DFT results

PBEsol predicts that LaOsAl₄ in Pmma (+2.4% biaxial strain in the (010) plane, other dimensions held) (remark: doubtful) has an energy relative to the unstrained cell of 13.66 meV/atom. r2SCAN-L gives L10 TiRh (+1% biaxial strain in the (001) plane) (remark: doubtful) an energy relative to the unstrained cell of 1.979 meV/atom. PBEsol gives Sr₃Ca₅Ni₂S₁₂ in R32 (-2.4% biaxial strain in the (11-20) plane) an energy relative to the unstrained cell of 7.862 meV/atom and a mean in-plane stress, positive in tension of -2.437 GPa. r2SCAN gives GaBN₂ in P4̄m2 (-1% uniaxial strain along [110]) an energy relative to the unstrained cell of 0.901 meV/atom and a uniaxial stress, positive in tension of -3.166 GPa. SevenNet-l3i5 (machine-learned potential) predicts that Hf₃VCo₄ in P4/mmm (+1% biaxial strain in the (001) plane) has an energy relative to the unstrained cell of 1.303 meV/atom and a mean in-plane stress, positive in tension of 1.474 GPa. r2SCAN gives SrCaY₄O₈ in F4̄3m (-1.6% biaxial strain in the (001) plane) an energy relative to the unstrained cell of 3.739 meV/atom and a mean in-plane stress, positive in tension of -2.199 GPa. PET-OMat-S (machine-learned potential) gives SnGe₄Si₇ in Cm (-3% biaxial strain in the (010) plane) an energy relative to the unstrained cell of 20.87 meV/atom and a mean in-plane stress, positive in tension of -4.980 GPa.